formula & system & theory & remark & co-adsorption energy of both molecules before reaction (negative if bound) [eV] & reaction energy (from the separated reactants to the separated products) [eV] & reaction energy (from the separated reactants to the separated products, at the best site found) [eV] & reaction energy (from the separated reactants to the adsorbed products, before desorption) [eV] \\
\hline
Si-H/NH-terminated β-Si$_3$N$_4$(0001) at 6.0 and 6.0 nm⁻² respectively & etch step (*N)2(*NH)SiH + HF(g) + H2O(g) → (*N)(*NH)SiHF + *NH + H2O(g) (HF breaking the Si-N back bond (to *N), with H2O as the proton's relay), computational cell spanning 1.50 nm² in the surface plane & HSE06-D3(BJ)//r²SCAN+rVV10 & not checked against measurements & -0.95 & 0.06 & -0.34 & -0.22 \\